ScIrGe<sub>2</sub> in Pnma by r2SCAN → energy of formation -0.70 eV/atom
Na<sub>2</sub>FeTeO<sub>6</sub> in C2 by r²SCAN+U → volume 12.3 Å³/atom
Gd<sub>2</sub>Mo<sub>2</sub>C<sub>3</sub> in C2/m by r2SCAN → energy of formation -0.38 eV/atom
Zr<sub>3</sub>Pt in Pm-3n by r2SCAN → volume 20.1 Å³/atom
ZrMo2O8 in P-3m1 by r²SCAN+U → density 3.69 g/cm³, energy above competing phases 8 meV/atom; vs experimental value: ZrMo2O8 (monoclinic, C2/c): density 4.771 g/cm³ (powder, X-ray density, X-ray diffraction)
Rb<sub>2</sub>AgCeF<sub>6</sub> in Fm-3m by r²SCAN+U (remark: the magnetic order is undecided) → largest atomic moment 0.93 μB, magnetisation 0.06 T, lead of parallel spins over the best other order 0.0 meV per magnetic atom
BaAu4Ga4 in P4/nbm by r2SCAN → energy of formation -0.47 eV/atom
Sc9Ir4Ge in P63/mmc by r2SCAN (remark: the magnetic order is undecided) → largest atomic moment 0.15 μB, magnetisation 0.07 T, size of the spin polarisation at Fermi level 6 %
Tl<sub>2</sub>PbHgSe<sub>4</sub> in I222 by HSE06 → calculated band gap 0.31 eV
Ni<sub>3</sub>Cr<sub>2</sub>S<sub>6</sub> in R-3 by r²SCAN+rVV10 → net moment 0.36 μB/atom
ScMn<sub>2</sub>FeIr<sub>4</sub> in Cmmm by r2SCAN → density 13.99 g/cm³, energy above competing phases 68 meV/atom, cohesive energy 5.96 eV/atom, states at Fermi level 0.50 per eV per atom
MgO in F-43m by r2SCAN → calculated least direct gap 4.33 eV; vs experimental value: MgO (Fm-3m): band gap 7.8 eV (direct)